DFT results

At the transition-state theory on rev-vdW-DF2//r2SCAN+rVV10 (no better than guessing on published processes) level, the initial uptake of bis(tert-butylimido)bis(dimethylamido)molybdenum with no inhibitor on bare Mo(110) vs. hydroxylated m-ZrO2(-111), σ(μ-OH) = 4.5 nm⁻² (P_prec = 10 Pa) (remark: this method missed its lab check on sticking probabilities; first steps on ideal surfaces, not a film's selectivity; the limits are for a further step that takes 1 s or no time; this approach missed its lab check on selectivity; uptake on Mo(110) may be too high) shows a lower limit of log10 of the uptake rate on Mo(110) over that on ZrO2 (250 °C) of 0.2, a lower limit of log10 of the uptake rate on Mo(110) over that on ZrO2 (350 °C) of 1.9, a upper limit of log10 of the uptake rate on Mo(110) over that on ZrO2 (250 °C) of 1.9 and a upper limit of log10 of the uptake rate on Mo(110) over that on ZrO2 (350 °C) of 3.3.